{"formula": "ScRbS2", "sg": "R-3m", "xc": "r2SCAN+rVV10, under hydrostatic pressure", "bulk modulus under hydrostatic pressure [GPa]": 54}
{"formula": "RhK3F6", "sg": "Fm-3m", "xc": "r2SCAN, under hydrostatic pressure", "bulk modulus under hydrostatic pressure [GPa]": 43}
{"formula": "CsAlC2N4", "sg": "I4/mcm", "xc": "r2SCAN+rVV10, under hydrostatic pressure", "bulk modulus under hydrostatic pressure [GPa]": 25}